Calculated properties

Formula & Symmetry & Case & Functional & Remark & Result \\
\hline
Mo3Si & Pm-3n & Mn migration by the interstitial mechanism & optB86b-vdW on r2SCAN geometries & - & magnetic moment of Mn (at the transition state) 0 μB \\
Au_4/ML-MoSe$_2$ (ML = monolayer) & - & putative global minimum, unreacted with the surface & HSE06+D3(BJ)//r2SCAN+rVV10 & the same calculation in r2SCAN+rVV10 missed its lab check & binding energy per atom against isolated adatoms (positive if bound) 1.12 eV; binding energy per atom against free atoms (positive if bound) 2.14 eV; energy to split into adsorbed clusters of 2 and 2 atoms 1.21 eV \\
sublimation 1/3 Al3(C6H18PSi2)3H6(s) → AlC6H20PSi2(g) (C6H18PSi2 has SMILES C[Si](C)(C)[P-][Si](C)(C)C) & - & molecular crystal, space group P63 & r2SCAN+rVV10//rev-vdW-DF2 & the same calculation in rev-vdW-DF2 missed its lab check on differences between like compounds & static sublimation energy (no vibrations) 187.1 kJ/mol; sublimation enthalpy at 298 K 180.9 kJ/mol \\
amorphous In-Ga-Zn-O (In:Ga:Zn = 2:3:1) & - & O atom (bonded to 4 In; 3.49 Å from the defect) at interstitial H (charge -1; as H on metal; nearest metals In at 1.8 Å, In at 2.1 Å, Ga at 2.7 Å, Ga at 2.8 Å and In at 3.2 Å) & DFT-r2SCAN & not checked against measurements; a learned potential made the glass; the structure isn't a minimum in HSE06; usually not the lowest form at this charge; includes a lasting rearrangement of the glass; without the cell's charged background, about 0.2 eV higher per unit of positive charge; with the core hole its sign may differ & initial-state O 1s binding-energy shift (relative to its element's mean in the defect-free film) 0.16 eV; initial-state O 1s binding-energy shift (relative to the same atom without the defect) 0.10 eV \\
amorphous Si$_{44}$O$_{66}$ cell representing SiOₓ at x = 1.5 & - & reaction Si-Si + HCl → Si-Cl + H-Si of one molecule with one Si-Si bond, a single Si–Si bond, 2.42 Å, chosen for a low product, whose attacked Si has 2 O and 2 Si nearest neighbours and whose leaving Si has 2 O and 2 Si at angles of 102°, 111° and 117° to it & PBE0-D3(BJ) on r2SCAN+rVV10 geometries & the glass is a bond-switching model; the highest of 3 saddles & theoretical gap of the cell at Γ (at the transition state) 4.15 eV \\
reaction [Zn(H$_2$O)$_6$]²⁺ + C$_6$H$_6$NO$_6$³⁻ ⇌ [Zn(C$_6$H$_6$NO$_6$)(H$_2$O)$_2$]⁻ + 4 H$_2$O in aqueous solution & - & ligand, in any protonation state: nitrilotriacetate & PBE0-D3(BJ)/SMD//B3LYP-D4 with no outer waters & the same calculation in ωB97M-V/SMD missed its lab check; the method's mean absolute error on like measurements is 10.0 log units & log10 of the binding constant at 25 °C 30.1 \\
substitutional N at the O site with added H near the interface between amorphous Al$_2$O$_3$ and bixbyite In$_2$O$_3$(001) & - & 7.2 Å deep in bixbyite-phase In$_2$O$_3$, relative to interface 1 & DFT-r2SCAN & one site in one model; a lower electronic state wasn't relaxed; the defect moves or rebonds away from this site; an unsure charge correction; the passivant doesn't stay bonded at the defect; includes a wider rearrangement of the stack; its depth differs with its charge; not checked against measurements & binding energy (positive if bound) relative to a free H atom (charge +5 before and after) 4.05 eV; binding energy (positive if bound) relative to a free H atom (Fermi level at the VBM of bixbyite In2O3) 4.05 eV \\
gallium antimonide & - & copper interstitial migration, path: the lowest for long-range travel, charge +1 & DFT-PBEsol & a rival form or path lies close; not checked against measurements & lowest principal value of the saddle's elastic dipole less the ground state's orientation average (positive if it expands the crystal) -1.8 eV; middle principal value of the saddle's elastic dipole less the ground state's orientation average (positive if it expands the crystal) -1.4 eV; highest principal value of the saddle's elastic dipole less the ground state's orientation average (positive if it expands the crystal) -1.3 eV \\
bare bixbyite Y$_2$O$_3$(111) surface & - & ligand transfer O* + MoF6 → O-MoF5* + F*, which hands F to a top Y atom (originally bonded to 5 O), A = 1.94 nm² per surface cell & rev-vdW-DF2//r2SCAN+rVV10 & not checked against measurements; a higher saddle may lie on the way; its electronic state is in doubt; the barrier may be largely the molecule's release from another site & reverse barrier 0.64 eV \\
gas-phase ligand-exchange reaction SiBr$_4$ + GeH$_4$ → SiHBr$_3$ + GeH$_3$Br & - & - & ωB97X-D3(BJ) & - & Si-Br distance (reacting bond in the first reactant) 2.18 Å; Si-Br Mayer bond order (reacting bond in the first reactant) 1.26; Hirshfeld charge on the Si in the first reactant 0.25 e; Ge-H distance (reacting bond in the second reactant) 1.53 Å; Ge-H Mayer bond order (reacting bond in the second reactant) 0.96; Hirshfeld charge on the Ge in the second reactant 0.24 e \\
tungsten & Im-3m & ordered alloy with Ag substituting for 1 of 16 W atoms, W$_{15}$Ag (Pm-3m), neutral cell, [100] uniaxial tension with lateral and shear stresses relaxed & DFT-r2SCAN & - & distance between the W-W neighbours that the load stretches most (at 20% tensile strain) 3.856 Å \\
electron ionization of gaseous W(CO)$_3$(N$_2$) with neutral loss of W(CO)$_2$(N$_2$) to leave CO⁺ and 2 free electrons & - & - & CCSD(T)//ωB97X-D3(BJ) & not checked against measurements & thermochemical threshold energy at 0 K 16.37 eV \\